low-density a-InGaZnO$_4$ (ρ = 4.75 g/cm³), O atom (neighbours Zn at 1.85 Å (which has 3 O), Zn at 1.91 Å (4 O), In at 2.17 Å (5 O); 2.7 Å from the defect) with the most spin in its sphere at interstitial H (charge 0; as H on metal; nearest metals Zn at 1.7 Å, Ga at 2.0 Å, Zn at 3.3 Å, Zn at 3.7 Å and In at 3.7 Å) by LAK on r²SCAN geometries (remark: a learned potential made the glass; the structure isn't a minimum in HSE06; this form is never the stable one in HSE06) -> net s spin on the atom (in its PAW sphere) 0.006 electrons, net p spin on the atom (in its PAW sphere) 0.229 electrons